Simulation summary

hexagonal Al₅CuNi₄ (P6̄m2) by PBEsol => formation energy -0.39 eV per atom
orthorhombic GaIn₃Te₂Se₂ (F222), biaxially strained by +0.5% in the (100) plane by PBE => longest distance from Te to its first shell of neighbours 2.840 Å, strain normal to the (100) plane -0.211 %